Computed values

When a surface Cu atom (bonded to 9 Cu, and to Si of the adsorbate; level with the adsorbate-free surface's top heavy atom; one of 3 alike) beside reacted SiBr4 (split into Br3Si (on Cu) and Br (on Cu)) on adsorbate-free Cu(111) (coverage 1.14 × 10¹⁴ cm⁻²) is calculated with r²SCAN ΔSCF on r²SCAN+rVV10 geometries (remark: its lab check passed, but had no case like this; other products may be lower), the Cu 2p3/2 BE (vs. E_F, one-point calibration to experiment) is 932.95 eV, the Cu 2p3/2 relative binding energy (substrate line set to zero) is 0.14 eV, the initial-state contribution to the Cu 2p3/2 core-level shift relative to the substrate peak is 0.10 eV and the relaxation contribution to the Cu 2p3/2 chemical shift with respect to the substrate peak is 0.04 eV.

When the etch step (*Ge)SiCl3 → *GeCl + SiCl2(g) (SiCl2 leaving; once the site has reacted with 2 Cl2) on Cl-terminated Si0.5Ge0.5(100)-(2×1) with one Cl per dimer atom (at the Si that starts bonded to Cl at 2.07, Cl at 2.07, Cl at 2.08, Cl at 2.69 and Ge at 2.55 Å, whose 2.07 Å bond breaks, whose 2.55 Å bond breaks, 1.22 nm² cell) is calculated with rev-vdW-DF2//r²SCAN+rVV10 (remark: not checked against measurements; includes the strain of a crowded layer; one random arrangement of the alloy; other bonds change too), the reaction energy (to the separated products, at the best site found) is 0.90 eV.

When a Hf atom (bonded to 4 Cl, and to F of the surface) of intact adsorbed HfCl4 on (101) face of alpha-cristobalite (SiO2) bearing 4.9 fluorine atoms per square nanometer (coverage 0.61 × 10¹⁴ cm⁻²) is calculated with r²SCAN ΔSCF on r²SCAN+rVV10 geometries (remark: not checked against measurements; less sure for a transition metal in a compound), the ΔBE(Hf 4f7/2) vs. gas-phase HfCl4 (reference Hf bonded to 4 Cl) is -0.59 eV, the initial-state term of ΔE_B(Hf 4f7/2) relative to Hf attached to 4 Cl in HfCl4 gas is -0.01 eV and the final-state component ΔE_final of the Hf 4f7/2 shift from Hf bonded to 4 Cl in HfCl4 gas is -0.58 eV.

When an O atom (bonded to 1 In and 3 Zn at 1.92 to 2.06 Å) in underdense amorphous InGaZnO4 of density 5.53 g/cm³ (quenched structure 6, no defects) is calculated with HSE06 on r²SCAN geometries (remark: such values missed their lab check; a learned potential made the glass; the sign means little, as η is near 1), the nuclear quadrupole coupling constant C_Q of ¹⁷O is -2.18 MHz.